First-principles data

HSE predicts that CsSbF6 (R-3) has a calculated min. direct gap of 7.92 eV.
HSEsol gives BeGaBS4 (I222) a calculated min. direct gap of 3.21 eV, a theoretical density of 2.75 g/cm^3 and an energy above the convex hull of competing phases of 186 meV/atom.
HSE gives LiTaO3 (Pnna) a calculated min. direct gap of 4.72 eV. In experiments on LiTaO3 (R3c), the smallest direct gap is 4.9 eV (298 K).
HSE predicts that Li3CuO2 (P42/mcm) has a calculated min. direct gap of 3.37 eV.
HSE gives NOBr (Pnma) a calculated min. direct gap of 2.57 eV.
HSE gives Sr3CaO4 (Pm-3m) a calculated min. direct gap of 4.86 eV.
HSE gives Li3SbO4 (C2/m) a calculated min. direct gap of 4.58 eV.
r²SCAN gives CaFe2SnO6 (C2/c) a calculated min. direct gap of 2.53 eV.